Simulation summary

β-Si$_{3}$N$_{4}$, carbon-for-silicon substitution paired with a silicon vacancy defect, charge 0, spin 1, about C1 symmetry, nucleus: Si with 4 N at 1.72 to 1.74 Å, 1.72 Å from the atom with the most spin / HSE06 (remark: the ground state is unsure; the isotropic part lacks core polarization) / smallest-magnitude principal value of the ²⁹Si hyperfine tensor: 13.0 MHz / ²⁹Si A-tensor principal component of second-largest magnitude: 15.0 MHz / largest-magnitude principal component of A(²⁹Si): 15.3 MHz
Si2N2O in Cmc21, vacancy of O next to a vacancy of O, charge +1, spin 1/2, about Cs symmetry, nucleus: Si with 3 N at 1.69 to 1.70 Å, with the most spin, mean of 2 alike / HSE06 (remark: this charge is never the stable one; the isotropic part lacks core polarization) / smallest-magnitude principal value of the ²⁹Si hyperfine tensor: -131 MHz / ²⁹Si A-tensor principal component of second-largest magnitude: -131 MHz / largest-magnitude principal component of A(²⁹Si): -196 MHz
c-Si, sulfur substitutional paired with a silicon vacancy, charge +1, spin 1/2, about Cs symmetry, nucleus: Si with 4 Si at 2.35 to 2.36 Å, 3.83 Å from the atom with the most spin, mean of 2 alike / HSE06 (remark: the isotropic part lacks core polarization) / smallest-magnitude principal value of the ²⁹Si hyperfine tensor: -22.3 MHz / ²⁹Si A-tensor principal component of second-largest magnitude: -23.2 MHz / largest-magnitude principal component of A(²⁹Si): -37.3 MHz
α-quartz SiO$_{2}$, carbon-for-oxygen substitution paired with an interstitial fluorine atom, charge 0, spin 1/2, about C1 symmetry, nucleus: Si with 3 O at 1.61 Å and 1 C at 1.82 Å, 1.82 Å from the atom with the most spin, mean of 2 alike / HSE06 (remark: the isotropic part lacks core polarization) / smallest-magnitude principal value of the ²⁹Si hyperfine tensor: 44.6 MHz / ²⁹Si A-tensor principal component of second-largest magnitude: 49.4 MHz / largest-magnitude principal component of A(²⁹Si): 52.2 MHz